low-density a-InGaZnO4 model with ρ = 4.75 g·cm⁻³, O atom (bonded to 1 In, 1 Ga and 1 Zn at 1.84 to 2.04 Å), quenched, defect-free, sample ID 4; LAK on r²SCAN geometries (remark: such values missed their lab check; a learned potential made the glass); ¹⁷O quadrupole coupling C_Q (eQV_zz/h) 4.52 MHz
amorphous ternary oxide containing indium and gallium in a mole ratio of 1 to 5, O atom (bonded to 3 Ga; 3.14 Å from the defect) at interstitial H (charge -1; as H on metal; nearest metals Ga at 1.5 Å, Ga at 2.5 Å, In at 2.5 Å, Ga at 3.0 Å and Ga at 3.2 Å); DFT-r2SCAN (remark: such values missed their lab check; a learned potential made the glass; usually not the lowest form at this charge; includes a lasting rearrangement of the glass); ¹⁷O quadrupole coupling C_Q (eQV_zz/h) 4.49 MHz; electric field gradient asymmetry parameter 0.75
amorphous mixed oxide of indium, gallium and zinc in the atomic proportions 1:2:1, O atom (bonded to 1 Ga and 2 Zn; 2.50 Å from the defect) at an O vacancy holding two H (charge 0; as two H on metals; the missing O was bonded to 1 In, 2 Ga and 1 Zn; nearest metals Ga at 1.8 Å, Ga at 2.1 Å, In at 2.1 Å, Zn at 2.6 Å and Zn at 3.6 Å); HSE06 on r²SCAN geometries (remark: such values missed their lab check; a learned potential made the glass); ¹⁷O quadrupole coupling C_Q (eQV_zz/h) 4.54 MHz
amorphous mixed oxide of indium, gallium and zinc in the atomic proportions 1:1:2, O atom (bonded to 2 In and 1 Zn; 3.17 Å from the defect) at an O vacancy (charge 0; the missing O was bonded to 1 Ga and 2 Zn; nearest metals Ga at 1.5 Å, Zn at 1.6 Å, Zn at 1.7 Å, Zn at 3.2 Å and Ga at 3.3 Å); DFT-r2SCAN (remark: such values missed their lab check; a learned potential made the glass); ¹⁷O quadrupole coupling C_Q (eQV_zz/h) 2.90 MHz; electric field gradient asymmetry parameter 0.65